gaseous Mn(CO)(CNMe) (name: carbonyl(methyl isocyanide)manganese) was studied in ωB97M-V//ωB97X-D3(BJ) (remark: not checked against measurements; a ground state's spin is unsure; spin-contaminated), where its electron affinity (adiabatic) equals 0.85 eV.
The C_{Al}-La_{Al} complex in corundum (Al2O3) (global-minimum configuration found for each charge state) was studied in DFT-r2SCAN (remark: the supercell may bias an open shell's anisotropy; not checked against measurements), where its strain derivative of the formation energy in charge state 0 under tensile biaxial strain in the (001) plane equals -695 meV/%, its strain sensitivity of the defect formation energy under [100] uniaxial tensile stress, signed minimum over orientations (q = 0) equals -346 meV/% and its rate of change of the formation energy with uniaxial-stress tensile strain along [100], q = 0, highest value over orientations equals -179 meV/%.
Within HISS, As on Ge's site next to P on Ge's site in diamond-cubic Ge (Fd-3m) (net spin 1 μB at charge +1 and 0 μB at charge 0, in a metastable form at charge 0) (remark: the pair isn't bound at some charges; such values missed their lab check) is found to have a 0 K emission peak width (FWHM) for capture of a CBM electron by the +1 charge state of 0.12 eV and an emission FWHM at 0 K for hole capture in charge state 0 of 0.13 eV.
Within PBEsol ΔSCF on r2SCAN geometries, N on O's site next to Sc on Hf's site in HfZrO4 (Pc) (polar orthorhombic phase, Hf and Zr in alternate (001) planes, charge +2, on the O site with 2 Hf at 2.04 to 2.13 Å and 1 Zr at 2.17 Å, atom: Sc with 6 O at 2.01 to 2.25 Å and 1 N at 2.09 Å, part of the defect) (remark: such values missed their lab check, which had only other elements) is found to have a Sc 2p core-level shift with respect to Sc_Hf in the -1 charge state of -0.33 eV.
Within r2SCAN-D4//ωB97X-D3(BJ), the gas-phase ion-pair formation e⁻ + TiH(vinyl)3 → TiH(vinyl)2⁺ + C2H3⁻ + e⁻ (remark: not checked against measurements) is found to have a thermochemical threshold at 0 K of 9.01 eV.
The B_{Nb} defect in B-Nb2O5 was studied in r2SCAN with HSE06 band edges (remark: the host's gap is unsure; the carriers probably lie mostly on the host's atoms), where its ε(3+/2+) − Ev equals 1.01 eV, its Ec − ε(3+/2+) equals 3.05 eV, its ε(2+/2−) − Ev equals 1.71 eV and its Ec − ε(2+/2−) equals 2.35 eV.
atomic F on the stepped Rh(211) surface (1.4 F atoms/nm², most stable site) was studied in rev-vdW-DF2 (remark: this method missed its lab check on pure metals), where its E_ads (F, ref. HF − ½ H2 gas), negative if exothermic equals -0.54 eV.
amorphous In-Zn-O with In:Zn = 1:2 (free of defects) was studied in HSE06 ΔSCF on r2SCAN geometries (remark: such values missed their lab check; a learned potential made the glass), where its ΔΔE_B(O 1s − Zn 2p), atom-averaged, relative to crystalline ZnO, highest of 7 quenched samples equals -0.40 eV and its 1σ spread of the change in the mean binding energy difference (O 1s − Zn 2p) across 7 quenched samples equals 0.07 eV.
The band of the Hf-O stretch of O bonded to two Hf (one mode per cell) at the reacting site after the step O-H* + O-HfCl3* → (O)2HfCl2* + HCl (earlier: HfCl4 binds at O-H and loses Cl as HCl) on hydroxylated m-HfO2(-111) (2.3 terminal OH and 2.3 μ-OH per nm²) (1.3 nm² supercell) was studied in r2SCAN+rVV10 (remark: such values missed their lab check in r2SCAN+rVV10; the product may have lower forms; less sure, as it couples to atoms that were held), where its harmonic frequency ω equals 441 cm⁻¹ and its harmonic vibrational frequency upon H-to-D isotopic substitution equals 441 cm⁻¹.
a single Zn adatom on Si(100)-(2×1), with one Cl on each dimer atom was studied in r2SCAN+rVV10, where its closest Si separation at the energetically most favourable adsorption site equals 2.78 Å, its vertical distance above the outermost atom of the clean surface, at the minimum-energy site equals -1.06 Å, its Bader charge at the lowest-energy site equals 0.31 e and its Hirshfeld spin moment (absolute value) of the adsorbed atom at its global-minimum adsorption site equals 0.00 Bohr magnetons.
Within DFT-r2SCAN, substitutional P on Ru sites at the RuAl(110)/O-terminated α-quartz SiO2(0001) coincidence interface (substitution at the most open Ru site, coverage one solute per 1.26 nm², 10 and 6 surface cells matched, relative rotation 0°, SiO2 strained 1.1% and -1%) (remark: not checked against measurements; an idealized interface, with no sites tried inside the SiO2; the partner has distorted; may not be fully relaxed; the host has moments that may be an artifact; the interface was relaxed in a higher electronic state) is found to have an E_seg relative to a substitutional site in bulk RuAl (negative if bound) of -2.98 eV.
the aqueous cleavage of the Al-N bond of Al(NH2)2(NH3)-NHAl(NH2)2(NH3) (a cluster model of AlN) by HCl (3 further explicit waters, etchant at 1 mol/L, its parts already together, direct path with no adduct) was studied in PBE0-D3(BJ)/SMD//B3LYP-D4 (remark: this method missed its lab check; includes the metal's uptake of water; the metal may hold too few waters; forms with a further bridge, which can be much lower, were left out), where its Gibbs energy change ΔG for forming the prereaction complex from the separated reactants at 25 °C equals -303.9 kJ/mol, its ΔG‡ relative to separated reactants (Al-Cl forming, Al-N breaking, 25 °C) equals -196.7 kJ/mol and its free energy of the product complex with respect to the isolated reactants at 25 °C equals -259.4 kJ/mol.
Within binary-encounter-Bethe (BEB) theory on G0W0 levels//ωB97X-D3(BJ), gaseous Zr(CH2Ph)Cl3 (name: (benzyl)trichlorozirconium) (remark: not checked against measurements) is found to have a total electron impact ionisation cross-section at 10 eV of 0.261 Å², a total electron impact ionisation cross-section at 12 eV of 1.25 Å², a total electron impact ionisation cross-section at 15 eV of 5.32 Å², a total electron impact ionisation cross-section at 20 eV of 12.6 Å², a total electron impact ionisation cross-section at 30 eV of 22.4 Å² and a total electron impact ionisation cross-section at 50 eV of 30.0 Å².
Within a mean-field microkinetic model on optB88-vdW//rev-vdW-DF2 (worse than guessing on published processes), thermal ALD cycle Ru(CH2CHCHCH2)(CO)3/purge/HI/purge/H2/purge for Ru growth on Ru(0001) (doses: 10 Pa for 2 s then 100 Pa for 10 s then 100 Pa for 10 s, with 5 s purges) (remark: this model missed its lab check; the precursor already loosens a ligand as it lands; the model has no sink for the precursor's carbon, so any that stays limits growth; no growth of Ru, with solid C favoured; that may be false, as this functional puts deposition too far uphill) is found to have a net Ru gain per ALD cycle at a substrate temperature of 300 °C of 0.11 atoms/nm².
Ca on Ga's site next to interstitial Ga in beta-Ga2O3 (C2/m) (in its lowest form at each charge) was studied in DFT-r2SCAN (remark: one charge would lose its carrier to a band; not checked against measurements), where its ε(2+/0) − Ev equals 3.10 eV, its pressure derivative of the (+2/0) level position above the valence-band maximum equals 42 meV/GPa and its pressure dependence of the (+2/0) level depth below EC, d(EC − ET)/dP equals 3 meV/GPa.
Interstitial N in Ta2C (P-3m1) (under 1 bar each of NH3 and H2, if no compound forms) was studied in DFT-r2SCAN (remark: not checked against measurements; beyond the dilute limit, so only a formal value), where its log10 of the nitrogen solubility (atoms per host atom) at 100 °C equals 7.4, its log10 of the nitrogen solubility (atoms per host atom) at 400 °C equals 4.4 and its log10 of the nitrogen solubility (atoms per host atom) at 800 °C equals 3.2.
an isolated Al adatom on Al(111) with 0.25 ML of Mg substituted into the surface layer was studied in DFT-PBEsol (remark: not checked against measurements; the added element's arrangement is assumed), where its minimum activation energy for surface diffusion by hopping equals 0.645 eV and its adatom–substrate atom exchange barrier equals 0.740 eV.
Within DFT-r2SCAN, Zn_i in amorphous La2Si2O7 (charge state q = 0, lowest-energy site per supercell, averaged over supercells) (remark: this method missed its lab check; a learned potential made the glass) is found to have a distance between Zn and the closest atom of 2.09 Å.
Within PBE0-D3(BJ)/SMD//B3LYP-D4, the aqueous cleavage of the Si-C bond of Si(OH)F2-CH2SiH3 (a cluster model of SiC or SiCO) by HF with H3O⁺ (3 additional explicit water molecules, 1 M preassociated etchant, associative pathway) (remark: this method missed its lab check) is found to have a maximum Gibbs energy rise from the reactants or any minimum to a later transition state at 25 °C of 148.7 kJ/mol and a log₁₀(k_TST/s⁻¹) per bond (25 °C, [preassociated etchant] = 1 M) of -13.3.
Within harmonic transition-state theory on RPBE//rev-vdW-DF2, the reaction Ti(N(CH3)2)2Cl2* → Ti(N(CH3)2)Cl2* + N(CH3)2* on Al-terminated γ-TiAl(110) precovered with 3.7 N(CH3)2 per nm² (1.37 nm² surface supercell) (remark: the layer rearranges into a higher form than its reference, and a lower one may exist; may be too fast, as any rise to the separated fragments isn't counted; the reactant is unbound in this method, so this means little) is found to have a 200 °C forward rate constant, log10(k/s⁻¹) of -47.5, a 300 °C forward rate constant, log10(k/s⁻¹) of -38.0 and a 400 °C forward rate constant, log10(k/s⁻¹) of -31.2.
Co(tmeda)Cl2* + SiCl3* → Co(tmeda)Cl* + SiCl4* on the Co/Si-terminated CoSi2(110) surface (tmeda: tetramethylethylenediamine) was studied in r2SCAN+rVV10//rev-vdW-DF2 (remark: the same calculation in rev-vdW-DF2 missed its lab check; a lower minimum lies just before the saddle; only an estimate, as no saddle converged; further bonds break past the saddle; the top lies below the separated reactants or products), where its energy barrier measured from the isolated adsorbed reactants equals -0.22 eV.
Within r2SCAN+rVV10, Ca-doped tetragonal (P42/nmc) ZrO2 with Ca on 6.25% of cation sites and compensating vacancies on 3.12% of O sites (film constrained in plane to the (111) net of the polar phase, biaxially strained by 0%, own lowest-energy orientation, alloy modeled by one Zr30Ca2O62 SQS) is found to have an average Z*_Born(Ca) of 2.52 e, an average Z*_Born(Zr) of 5.39 e and an average Z*_Born(O) of -2.69 e.
An O atom (bonded to 4 In; 3.60 Å from the defect) at an O vacancy with one H 2.7 Å away (charge -1; as H on metal; the missing O was bonded to 4 In; the metals nearest to the vacant site are In at 1.9 Å, In at 2.3 Å, In at 2.6 Å, In at 2.7 Å and In at 2.8 Å) in a-In–Ga–Zn–O with cation ratio In:Ga:Zn = 3:1:1 was studied in DFT-r2SCAN (remark: not checked against measurements; a learned potential made the glass; it may ionize in a larger cell; metals trap two of the electrons, and in HSE06 such forms are almost never as stable as charge +1; without the cell's charged background, about 0.2 eV higher per unit of positive charge; with the core hole its sign may differ), where its initial-state O 1s binding energy relative to the average for oxygen in the defect-free film equals 0.17 eV and its initial-state contribution to the O 1s binding energy shift, referenced to the same atom with no defect present equals -0.11 eV.
solid Cr(C13H14)(CO)3 (C13H14 has SMILES C=CCC1C(C)=Cc2ccccc21) (4 formula units per primitive cell of the P21/c molecular crystal) was studied in r2SCAN+rVV10//rev-vdW-DF2 (remark: the same calculation in rev-vdW-DF2 missed its lab check on differences between like compounds), where its ΔE_sub (static, no vibrations) equals 136.8 kJ/mol and its ΔH_subl at 298 K (est., static energy less 2RT) equals 131.9 kJ/mol.
Within DFT-r2SCAN, (In, Y)-codoped AlN in the rocksalt structure (4.17% and 4.17% of cation sites, respectively) (unstressed, disorder represented by a single Al44In2Y2N48 quasirandom cell) (remark: the same calculation in r2SCAN+rVV10 missed its lab check) is found to have an energy relative to the wurtzite phase of 408.5 meV per formula unit.
Within r2SCAN+rVV10 with HSE06 band edges, the Ga_{Bi} defect in Bi1 Sb1 Te3 (P2/m) (chemically ordered alloy) (remark: a further charge may be stable; a charge may not be stable; a lower state may be missing; this method missed its lab check) is found to have a minimum stable charge state of -2 e.
Cd-substituted wurtzite ZnO (25% cation-site substitution) ((0001) thin film under 0% biaxial strain, one quasirandom Zn36Cd12O48 supercell) was studied in r2SCAN+rVV10 (remark: not checked against measurements), where its a equals 3.319 Å and its c-axis lattice constant equals 5.303 Å.
Within r2SCAN+rVV10, the band of the antisymmetric C-H stretch of CH3 bonded to three Mo (the higher in wavenumber of 2 such; one mode per cell) at the reacting site before the step Me* + H* → CH4 (earlier: CH4 dissociates at a bond to H) on pristine Mo(110) (1.1 nm² supercell) (remark: not checked against measurements) is found to have an IIR per cell (E ⊥ surface) of 0.2 km/mol.
Within DFT-r2SCAN, a free-standing 1.35 nm thick (100) film of HfN (Fm-3m) (6 atomic layers, 300 K, current along [001]) (remark: not checked against measurements) is found to have a Sharvin conductance per unit width of 14.4 G₀/nm, a ballistic conductance per unit cross-sectional area of 0.827 ×10¹⁵ S/m², a ballistic G/A as a fraction of the bulk value of 0.772 and a fraction of bulk conductivity at the same constant scattering time of 0.715.
The reaction O(surface) + H2S(g) → S(surface) + H2O(g) on initially bare bixbyite Y2O3(111), after replacing 0.5 O per nm² by S (1.94 nm² cell) was studied in rev-vdW-DF2//r2SCAN+rVV10 (remark: not checked against measurements), where its mean energy change of the reaction on going from zero to this coverage equals -0.20 eV.
C_Si near the interface of 4H-SiC(11-20) capped with nitrided SiO2 (site bonded to 3 C + 1 N, 4H-SiC region, 2.3 Å from interface 1) was studied in DFT-HSE06 (remark: one site in one model; one charge is only metastable; this method missed its lab check), where its E(+1/0) − EV in terms of the 4H-SiC valence band edge equals -0.30 eV, its ε(+1/0) relative to the conduction band minimum of 4H-SiC, measured downward equals 3.43 eV, its thermodynamic transition level ε(+1/0) relative to the valence band maximum of amorphous SiO2 equals 2.24 eV, its (+1/0) charge transition level below the CBM of amorphous SiO2 equals 5.23 eV, its E(0/-1) − EV in terms of the 4H-SiC valence band edge equals 3.45 eV and its ε(0/-1) relative to the conduction band minimum of 4H-SiC, measured downward equals -0.31 eV.
Mn on Ga's site next to a vacancy of Ga in wurtzite GaN (P63mc) (charge -3, spin 2, about Cs symmetry, nucleus: Ga with 4 N at 1.92 to 1.96 Å, 3.24 Å from the atom with the most spin, mean of 2 alike) was studied in DD-PBE0 on HSE06 geometries (remark: may be spin-contaminated; the isotropic part lacks core polarization), where its isotropic hyperfine parameter a(⁶⁹Ga) equals 11.3 MHz and its axial hyperfine coupling constant b of ⁶⁹Ga (with A∥ = a + 2b) equals 0.64 MHz.